SnCsF2Br (space group Cm), +0.75% uniaxial strain along [010]; PBEsol; E_strained − E_unstrained: 0.102 meV/atom; longitudinal stress in uniaxial tension (+) or compression (−): 0.141 GPa
ZnNi2Sb (space group Fm-3m); PBEsol; cell volume per atom: 13.5 Å³ per atom
Nb4TiTaSi4 (space group P4/m), +0.5% biaxial strain in the (001) plane; rev-vdW-DF2; DOS within ~0.2 eV of E_F: 0.557 states/eV per atom
Ni5SbTe2 (space group I4/mmm), at 2 GPa; PBEsol+DMFT; maximum long-time d-shell magnetic moment in the paramagnetic phase: 0.087 μB; max. instantaneous d moment: 0.981 μB; quasiparticle mass renormalisation: 1.364
luzonite-type AlGa3As4; PBEsol; cell volume per atom: 22.7 Å³ per atom
CaPd3ZnAl (space group P2/m); r²SCAN; lowest q = 0 optical phonon frequency ν_opt (minus sign if imaginary): 74.04 1/cm
BiAuCaSr (space group F-43m); rSCAN; directionally averaged hole effective mass (harmonic mean): 0.124 m₀
MgKTeI (space group P3m1); PBEsol; θ_D from the mean sound velocity: 153.4 K
Ga2Al3P5 (space group I-4m2), on the lattice of Ga2Al3As5; PBEsol (remark: without LO-TO splitting); highest-frequency Γ mode without LO–TO splitting: 420 1/cm
Ga2Mn2Ge (space group P-3m1); SevenNet-0 (machine-learned potential); formation enthalpy: -0.15 eV atom⁻¹
InKS (space group P21/m), +3% biaxial strain in the (001) plane, other dimensions held; r²SCAN; lowest q = 0 optical phonon frequency ν_opt (minus sign if imaginary): 47.10 1/cm; orientationally averaged electronic relative permittivity ε_r,∞: 5.484; mean long-wavelength refractive index: 2.342
SnRuCo2 (space group Fm-3m); HSE06 (remark: doubtful: the cell is unstable against strain in DFT); polycrystalline shear modulus in the Voigt-Reuss-Hill approximation: 71.11 GPa; isotropic Young's modulus in the Voigt–Reuss–Hill (VRH) scheme: 183.8 GPa; elastic stiffness coefficient c11: 201.1 GPa; elastic stiffness coefficient c12: 120.5 GPa; elastic stiffness coefficient c44: 104.0 GPa; Voigt-Reuss-Hill Poisson ratio ν_VRH: 0.292
NiFeHfSi2 (space group I-4m2); r2SCAN+rVV10; cell volume per atom: 13.2 Å³ per atom
copper(I) tetrabromoaluminate (space group I-4), on the lattice of CuAlCl4; r²SCAN; lowest q = 0 optical phonon frequency ν_opt (minus sign if imaginary): 62.74 1/cm
h-Al2Ti, -2% biaxial strain in the (100) plane; EAM (force field); E_strained − E_unstrained: 8.060 meV/atom; direction-averaged in-plane stress σ_ip (positive for tension): -4.051 GPa
BeZn4SeTe4 (space group Imm2), +0.5% biaxial strain in the (100) plane; PBEsol+U; computed smallest direct gap: 1.516 eV